We ran ωB97X-D3(BJ) on gaseous Co(CO)2(NO)(PH3)⁺ (doublet, cation of: dicarbonyl(nitrosyl)(phosphine)cobalt) and found that its largest C-Co-N angle is 114 degrees, its smallest C-Co-P angle is 101 degrees, its largest C-Co-P angle is 103 degrees and its N-Co-P angle is 134 degrees.